1. amorphous In-Ga oxide (In:Ga = 3:1), O atom (neighbours In at 2.04 Å (which has 6 O), In at 2.10 Å (6 O), In at 2.11 Å (6 O)), defect-free, quenched sample 3, 1 eV broadening, energy scale calibrated to ZnO's measured peak: r2SCAN with half a core hole (remark: not checked against measurements; a learned potential made the glass) oxygen K-edge photoabsorption cross section at peak 1 of 4 0.82 Mb, O K-edge absorption cross section at the 2nd of 4 peaks 0.71 Mb, O K-edge absorption cross section at the 3rd of 4 peaks 0.81 Mb, photoabsorption cross-section σ at O K-edge peak 4 of 4 0.69 Mb
2. amorphous InGaZnO4, O atom (neighbours Ga at 1.84 Å (which has 4 O), Zn at 2.04 Å (5 O), In at 2.13 Å (6 O)), defect-free, quenched sample 8, 1 eV broadening, energy scale calibrated to ZnO's measured peak: r2SCAN with a full core hole (remark: not checked against measurements; a learned potential made the glass) oxygen K-edge photoabsorption cross section at peak 1 of 2 1.09 Mb, O K-edge absorption cross section at the 2nd of 2 peaks 0.69 Mb
3. amorphous Ga2O3, O atom (neighbours Ga at 1.83 Å (which has 4 O), Ga at 1.87 Å (4 O), Ga at 1.92 Å (5 O)), defect-free, quenched sample 2, 1 eV broadening, energy scale calibrated to ZnO's measured peak: LAK with a full core hole on r2SCAN geometries (remark: not checked against measurements; a learned potential made the glass) oxygen K-edge photoabsorption cross section at peak 1 of 3 0.98 Mb, O K-edge absorption cross section at the 2nd of 3 peaks 0.73 Mb, O K-edge absorption cross section at the 3rd of 3 peaks 0.74 Mb
4. amorphous In-Zn-O with In:Zn = 1:3, O atom (neighbours Zn at 1.93 Å (which has 4 O), Zn at 1.93 Å (4 O), Zn at 2.05 Å (4 O), In at 2.12 Å (6 O)), quenched structure 4, no defects, broadening of 1 eV, energy axis shifted so the ZnO peak matches experiment: r2SCAN with half a core hole (remark: not checked against measurements; a learned potential made the glass) oxygen K-edge photoabsorption cross section at peak 1 of 3 0.91 Mb, O K-edge absorption cross section at the 2nd of 3 peaks 0.96 Mb, O K-edge absorption cross section at the 3rd of 3 peaks 0.56 Mb
5. amorphous InGaZnO_x (In/Ga/Zn molar ratio 1/3/6), O atom (neighbours Zn at 1.97 Å (which has 4 O), Zn at 2.00 Å (4 O), In at 2.03 Å (5 O); 2.81 Å from the defect) at an O vacancy (charge 0; the missing O was bonded to 1 In, 2 Ga and 1 Zn; nearest metals Ga at 1.6 Å, Ga at 1.7 Å, Zn at 1.8 Å, In at 2.8 Å and Ga at 3.2 Å), smeared by 1 eV, energy axis anchored to the peak position measured for ZnO: r2SCAN with half a core hole (remark: not checked against measurements; a learned potential made the glass) oxygen K-edge photoabsorption cross section at peak 1 of 4 1.11 Mb, O K-edge absorption cross section at the 2nd of 4 peaks 0.76 Mb, O K-edge absorption cross section at the 3rd of 4 peaks 0.85 Mb, photoabsorption cross-section σ at O K-edge peak 4 of 4 0.50 Mb
6. amorphous In-Ga-Zn oxide (In:Ga:Zn = 10:1:1), O atom (neighbours In at 2.12 Å (which has 6 O), In at 2.19 Å (6 O), In at 2.20 Å (6 O)), defect-free, quenched sample 1, 1 eV broadening, energy scale calibrated to ZnO's measured peak: r2SCAN with a full core hole (remark: not checked against measurements; a learned potential made the glass) oxygen K-edge photoabsorption cross section at peak 1 of 3 0.98 Mb, O K-edge absorption cross section at the 2nd of 3 peaks 0.69 Mb, O K-edge absorption cross section at the 3rd of 3 peaks 0.52 Mb
7. In<sub>2</sub>O<sub>3</sub> in the amorphous state, O atom (neighbours In at 2.03 Å (which has 5 O), In at 2.19 Å (6 O), In at 2.21 Å (6 O), In at 2.22 Å (5 O); 2.58 Å from the defect) at an O vacancy (charge +2; the missing O was bonded to 4 In; nearest metals In at 1.9 Å, In at 2.3 Å, In at 2.6 Å, In at 2.8 Å and In at 3.0 Å), smeared by 1 eV, energy axis anchored to the peak position measured for ZnO: LAK with a full core hole on r2SCAN geometries (remark: not checked against measurements; a learned potential made the glass) oxygen K-edge photoabsorption cross section at peak 1 of 2 1.10 Mb, O K-edge absorption cross section at the 2nd of 2 peaks 1.01 Mb
8. amorphous In-Ga-Zn oxide (In:Ga:Zn = 4:1:1), O atom (of a hydroxyl; neighbours In at 2.11 Å (which has 5 O), In at 2.15 Å (5 O); H at 0.990 Å; 0.99 Å from the defect) at interstitial H (charge +1; as a hydroxyl; nearest metals In at 2.6 Å, In at 2.6 Å, In at 2.7 Å, In at 3.2 Å and In at 3.5 Å), 1 eV broadening, energy scale calibrated to ZnO's measured peak: r2SCAN with a full core hole (remark: not checked against measurements; a learned potential made the glass; the structure isn't a minimum in HSE06) oxygen K-edge photoabsorption cross section at peak 1 of 2 1.38 Mb, O K-edge absorption cross section at the 2nd of 2 peaks 0.41 Mb
9. amorphous InGaZnO_x (In/Ga/Zn molar ratio 2/1/2), O atom (neighbours Ga at 1.88 Å (which has 4 O), Zn at 2.07 Å (4 O), In at 2.25 Å (6 O), In at 2.37 Å (5 O); 2.31 Å from the defect) at an O vacancy (charge +2; the missing O was bonded to 2 In and 1 Zn; nearest metals In at 2.1 Å, In at 2.4 Å, Zn at 2.7 Å, Ga at 3.1 Å and Zn at 3.4 Å), smeared by 1 eV, energy axis anchored to the peak position measured for ZnO: r2SCAN with a full core hole (remark: not checked against measurements; a learned potential made the glass) oxygen K-edge photoabsorption cross section at peak 1 of 3 1.06 Mb, O K-edge absorption cross section at the 2nd of 3 peaks 1.05 Mb, O K-edge absorption cross section at the 3rd of 3 peaks 0.31 Mb
10. amorphous InGaZnO_x (In/Ga/Zn molar ratio 2/1/1), O atom (neighbours Zn at 1.92 Å (which has 4 O), In at 2.03 Å (6 O), In at 2.13 Å (6 O); 3.4 Å from the defect) at an O vacancy (charge 0; the missing O was bonded to 2 In and 2 Zn; nearest metals In at 1.3 Å, In at 1.8 Å, Zn at 2.3 Å, Zn at 2.7 Å and Ga at 3.5 Å), smeared by 1 eV, energy axis anchored to the peak position measured for ZnO: r2SCAN with half a core hole (remark: not checked against measurements; a learned potential made the glass; includes a lasting rearrangement of the glass) oxygen K-edge photoabsorption cross section at peak 1 of 3 1.02 Mb, O K-edge absorption cross section at the 2nd of 3 peaks 1.06 Mb, O K-edge absorption cross section at the 3rd of 3 peaks 0.44 Mb
11. amorphous InGaZnO_x (In/Ga/Zn molar ratio 1/2/1), O atom (neighbours Ga at 1.81 Å (which has 4 O), In at 2.10 Å (5 O), In at 2.19 Å (6 O); 2.87 Å from the defect) at an O vacancy (charge +2; the missing O was bonded to 1 In, 1 Ga and 1 Zn; nearest metals Zn at 2.1 Å, Ga at 2.7 Å, In at 2.9 Å, Zn at 3.4 Å and Ga at 3.5 Å), smeared by 1 eV, energy axis anchored to the peak position measured for ZnO: LAK with a full core hole on r2SCAN geometries (remark: not checked against measurements; a learned potential made the glass; includes a lasting rearrangement of the glass) oxygen K-edge photoabsorption cross section at peak 1 of 3 0.94 Mb, O K-edge absorption cross section at the 2nd of 3 peaks 0.88 Mb, O K-edge absorption cross section at the 3rd of 3 peaks 0.32 Mb
12. amorphous InGaZnO_x (In/Ga/Zn molar ratio 4/2/3), O atom (neighbours Zn at 1.91 Å (which has 4 O), Zn at 2.05 Å (5 O), In at 2.13 Å (6 O)), quenched structure 4, no defects, broadening of 1 eV, energy axis shifted so the ZnO peak matches experiment: r2SCAN with half a core hole (remark: not checked against measurements; a learned potential made the glass) O K-edge peak absorption cross section (single peak) 1.00 Mb
13. amorphous In-Ga-O with In:Ga = 1:1, O atom (neighbours Ga at 1.83 Å (which has 4 O), Ga at 1.83 Å (4 O), In at 2.27 Å (6 O)), quenched structure 3, no defects, broadening of 1 eV, energy axis shifted so the ZnO peak matches experiment: r2SCAN with half a core hole (remark: not checked against measurements; a learned potential made the glass) oxygen K-edge photoabsorption cross section at peak 1 of 4 1.05 Mb, O K-edge absorption cross section at the 2nd of 4 peaks 0.94 Mb, O K-edge absorption cross section at the 3rd of 4 peaks 1.04 Mb, photoabsorption cross-section σ at O K-edge peak 4 of 4 0.47 Mb
14. amorphous In-Ga-Zn oxide (In:Ga:Zn = 3:1:1), O atom (neighbours In at 2.10 Å (which has 5 O), In at 2.16 Å (4 O), In at 2.26 Å (6 O), In at 2.45 Å (6 O); 2.27 Å from the defect) at an O vacancy (charge +2; the missing O was bonded to 3 In; nearest metals In at 2.1 Å, In at 2.2 Å, In at 2.3 Å, In at 3.2 Å and In at 3.3 Å), 1 eV broadening, energy scale calibrated to ZnO's measured peak: LAK with a full core hole on r2SCAN geometries (remark: not checked against measurements; a learned potential made the glass) oxygen K-edge photoabsorption cross section at peak 1 of 3 0.90 Mb, O K-edge absorption cross section at the 2nd of 3 peaks 0.58 Mb, O K-edge absorption cross section at the 3rd of 3 peaks 0.53 Mb
15. amorphous InGaZnO_x (In/Ga/Zn molar ratio 1/3/2), O atom (neighbours Ga at 1.81 Å (which has 4 O), Zn at 2.01 Å (4 O), In at 2.17 Å (6 O)), quenched structure 1, no defects, broadening of 1 eV, energy axis shifted so the ZnO peak matches experiment: LAK with a full core hole on r2SCAN geometries (remark: not checked against measurements; a learned potential made the glass) oxygen K-edge photoabsorption cross section at peak 1 of 4 1.04 Mb, O K-edge absorption cross section at the 2nd of 4 peaks 0.53 Mb, O K-edge absorption cross section at the 3rd of 4 peaks 0.80 Mb, photoabsorption cross-section σ at O K-edge peak 4 of 4 0.52 Mb
16. amorphous In-Ga-Zn oxide (In:Ga:Zn = 3:1:2), O atom (neighbours Zn at 1.89 Å (which has 4 O), In at 2.06 Å (6 O), In at 2.11 Å (5 O)), defect-free, quenched sample 1, 1 eV broadening, energy scale calibrated to ZnO's measured peak: r2SCAN with half a core hole (remark: not checked against measurements; a learned potential made the glass) oxygen K-edge photoabsorption cross section at peak 1 of 2 0.74 Mb, O K-edge absorption cross section at the 2nd of 2 peaks 1.04 Mb
17. amorphous In-Ga-Zn oxide (In:Ga:Zn = 5:1:3), O atom (neighbours Zn at 2.01 Å (which has 4 O), In at 2.17 Å (6 O), Zn at 2.34 Å (5 O), In at 2.43 Å (6 O), In at 2.48 Å (6 O)), defect-free, quenched sample 2, rearranged to a lower form, 1 eV broadening, energy scale calibrated to ZnO's measured peak: r2SCAN with a full core hole (remark: not checked against measurements; a learned potential made the glass) oxygen K-edge photoabsorption cross section at peak 1 of 3 1.01 Mb, O K-edge absorption cross section at the 2nd of 3 peaks 0.99 Mb, O K-edge absorption cross section at the 3rd of 3 peaks 0.36 Mb